[PBE+D3(BJ)] monoclinic ordered Al0.25In0.25Ga0.5Sb (space group Cm, No. 8): mean atomic volume = 31 A^3/atom
[r2SCAN meta-GGA] MgCd5Te6 (space group P3m1), Zn substituting for Cd (site 4 of 5), 1 in 15: energy of substitution = 0.1 eV
[HSE06@PBE] tetragonal MgPbO2 (space group P4mm, No. 99): computed electronic band gap = 2.7 eV
[DFT (PBE)] AlCu, (110) film, about 8 Å thick: E_vac − EF = 4.5 eV
[DFT-LDA] rhombohedral ordered Si0.5Ge0.25Sn0.25 (space group R3m, No. 160), substitutional phosphorus impurity at the silicon site (next to 1 Ge and 3 Sn), site fraction 1/14: computed width of the largest electronic gap close to EF = 0.295 eV, computed energy of the lowest unoccupied state relative to the highest occupied state = 0.000 eV
[DFT (PBEsol)] tetragonal Cu2As (100) surface (space group P4/nmm, No. 129), 3.8 Å slab: γ_surf = 0.9 J/m²
[HSEsol] Bi3SbAs2Se3Te6, 2D sheet (remark: doubtful: it includes the strain energy of another functional's geometry): mixing enthalpy ΔH_mix with respect to BiSbSeTe2 and BiAsSeTe2 in the same 2D structure = 8.976 meV atom⁻¹
[DFT (PBEsol)] trigonal NbMo2 (space group P-3m1, No. 164), neutral molybdenum vacancy, cell size N_atoms = 27: average displacement of first-nearest-neighbor atoms away from the defect site = -0.026 Å, maximum host-atom displacement = 0.121 Å
[r2SCAN meta-GGA] rhombohedral TlYS2 (space group R-3m, No. 166): mean atomic volume = 26 A^3/atom
[DFT (PBE)] rhombohedral FePd (iron palladium) (space group R-3m, No. 166), (11-20) slab, 6.8 Å slab: density of states N(E) averaged over approximately EF ± 0.2 eV = 0.994 states/eV per atom, spin polarisation in the vicinity of the Fermi level = -57.07 %, maximum site-projected spin moment = 3.110 μ_B
[DFT (PBEsol)] L10 NiPd: lowest Γ-point phonon frequency excluding acoustic modes (imaginary reported as negative) = 194.7 cm^-1
[DFT (PBE)] trigonal NiCo2SiGe (space group P3m1, No. 156): density of states N(E) averaged over approximately EF ± 0.2 eV = 0.783 states/eV per atom
[DFT (PBEsol)] hexagonal ordered Mg0.75Cd0.25 (0001) surface (space group P63/mmc, No. 194), 10.1 Å slab (remark: doubtful): N(EF) = 0.290 states/eV per atom
[r2SCAN meta-GGA] tetragonal ordered Al0.25In0.25Ga0.5As (space group P-42m, No. 111): maximum zone-centre phonon frequency ω_max of the modelled cell = 351.2 cm^-1, mixing energy relative to InGa3As4 and Al3InAs4 in the P-43m structure = 2.256 meV atom⁻¹
[DFT (PBE)] monoclinic Cs6ZnSnS6 (space group Cm, No. 8), substitutional chlorine impurity at the sulfur site (site 2 of 4), site fraction 1/12 (remark: doubtful: it includes the strain energy of another functional's geometry): energy of substitution = -0.3 eV
[MACE-MPA-0 (machine-learned potential)] Bh CoPt (11-20) surface, 9.4 Å slab: γ_surf = 2.1 J/m²